DFT results

At the rev-vdW-DF2//r2SCAN+rVV10 level, the etch step (*CH2)(*O)2SiF + H(g) → (*CH2)(*O)SiF• + *OH (H• breaking the Si-O back bond, from the O side; CH2 in place of one of the site's O neighbours) on α-cristobalite SiO2(101) with 4.9 single silanols per nm² (1.63 nm² cell) (remark: not checked against measurements) shows a reaction energy from separated reactants to product of 0.96 eV.
At the r2SCAN+rVV10 level, Sr on Ga's site in zinc-blende GaSb (F-43m) shows a Bader charge on Sr for defect charge state q = +1 of 1.37 e, a Bader charge on Sr for defect charge state q = 0 of 1.37 e and a Bader charge on Sr for defect charge state q = -1 of 1.29 e.